{"formula": "the reaction Ru(chd)* → Ru* + chd* on Ru(0001)", "case": "chd: 1,3-cyclohexadiene", "xc": "harmonic transition-state theory on optB88-vdW//rev-vdW-DF2", "remark": "the same calculation in rev-vdW-DF2 missed its lab check on barriers", "log₁₀ of the forward rate constant kf (s⁻¹) at 200 °C": 6.5, "log₁₀ of the forward rate constant kf (s⁻¹) at 300 °C": 7.5, "log₁₀ of the forward rate constant kf (s⁻¹) at 400 °C": 8.1, "log10(k_rev/s⁻¹) at 300 °C, per site at unit coverages": 7.6}
{"formula": "dissociation of adsorbed CHCCHCHCHO into adsorbed CHCCHCHCO and H on Mo(110)", "xc": "harmonic transition-state theory on RPBE//rev-vdW-DF2", "log₁₀ of the forward rate constant kf (s⁻¹) at 200 °C": 11.2, "log₁₀ of the forward rate constant kf (s⁻¹) at 300 °C": 11.6, "log₁₀ of the forward rate constant kf (s⁻¹) at 400 °C": 11.8, "log10(k_rev/s⁻¹) at 300 °C, per site at unit coverages": 5.4, "base-10 logarithm of the reactive sticking coefficient at 300 °C": 0.0}